gaseous Cu(PH3), name: (phosphine)copper / ωB97X-D3(BJ) / distance between Cu and P 2.318 angstrom
gaseous Cu(PF3)⁻, singlet, anion of: (trifluorophosphine)copper / ωB97X-D3(BJ) / distance between Cu and P 2.619 angstrom